First-principles data

compound & space group & case & theory & remark & result \\
\hline
tetragonal ZrPd$_4$Zn$_5$(1 1 0) & No. 123 & 8.7 Å thick & BEEF-vdW & - & E$_{vac}$ − E$_F$ 4.6 eV \\
orthorhombic Si$_2$CGe(1 0 0) & No. 42 & 5.2 Å thick & r2SCAN meta-GGA & - & E$_{vac}$ − E$_{VBM}$ 5.1 eV \\
FeZnSnO4 & Imma & neutral Ar interstitial, 28-atom cell, from the pure elements & r2SCAN+rVV10 & doubtful: it includes the strain energy of another functional's geometry & formation enthalpy 6.1 eV \\
cubic Cs$_2$LiFeCl$_6$ & No. 225 & - & DFT (PBEsol) & not the ground state; doubtful & directional harmonic mean hole mass ⟨1/m$_h$*⟩⁻¹ 1.069 mₑ \\
Pb8Cd2Te3SSe6 & Pm & - & r2SCAN meta-GGA & doubtful: it includes the strain energy of another functional's geometry & E$_{form}$ -0.6 eV atom⁻¹ \\
monoclinic Y$_2$CoSi$_2$(0 1 0) & No. 12 & 8.2 Å thick & DFT (PBEsol) & - & E$_{vac}$ − E$_F$ 3.7 eV \\
trigonal Pt$_2$Se$_3$Te & No. 156 & neutral point defect Pt$_\text{Te}$ (site 2 of 2), 36-atom simulation cell, with respect to the elemental phases & PET-OMAD-S (machine-learned potential) & doubtful: it includes the strain energy of another functional's geometry & formation enthalpy 1.7 eV \\
hexagonal MoN$_2$(11$\bar{2}$0) & No. 187 & 5.8 Å thick & DFT-LDA & doubtful: it includes the strain energy of another functional's geometry & E$_{surf}$ 3.7 J/m^2 \\
tetragonal K$_4$AgCl$_5$ & No. 79 & - & r2SCAN meta-GGA & - & E$_{form}$ -1.9 eV atom⁻¹ \\
trigonal ZrMo$_3$S$_5$Te$_3$ & No. 156 & neutral point defect S$_\text{i}$, supercell of 36 atoms & r2SCAN meta-GGA & - & average DOS within approximately ±0.4 eV of the Fermi level 0.212 states/eV per atom; electron spin polarization in an energy window around E$_F$ 8.37 %; highest spin magnetic moment among all atomic sites 0.297 μ_B \\
tetragonal ScNiAlN(1 0 0) & No. 129 & 9.9 Å thick & SevenNet-0 (machine-learned potential) & - & E$_{surf}$ 1.4 J/m^2 \\
CaZn2P2 & P-3m1 & (10-11) surface, 12.3 Å film & r2SCAN meta-GGA & - & E$_{surf}$ 1.1 J/m^2 \\